Calculated properties

| compound | case | functional | remark | log10 of the uptake rate ratio of W(110) to SiO2 at 150 °C | log10 of the uptake rate ratio of W(110) to SiO2 at 250 °C | log10 of the uptake rate ratio of W(110) to SiO2 at 350 °C |
|---|---|---|---|---|---|---|
| bare W(110) versus amorphous SiO2 with 4.1 OH per nm² | initial uptake of HfCl4 after the inhibitor 1,2,4-triazole (100 Pa; a layer with a one-molecule gap in each cell wherever it stays), precursor at 10 Pa | transition-state theory on r2SCAN+rVV10 (no better than guessing on published processes) | this method missed its lab check on sticking probabilities; first steps on ideal surfaces, not a film's selectivity; one patch of a glass that a learned potential made; the slab has a lower form; this approach missed its lab check on selectivity; uptake on W(110) may be too high | 0.0 | 0.0 | 0.0 |